Task: estimate the r²SCAN result for strontium replacing hafnium (SrHf) in monoclinic HfO$_2$ (net spin moment: 2 μB for charge +2, 1 μB for charge +1, metastable defect configuration for charge +2) (remark: one charge would lose its carrier to a band; depends on the cell's size; the host also self-traps holes; such energies were too low in their lab check).
Answer: vertical photoionization energy for hole emission from charge state +2 0.15 eV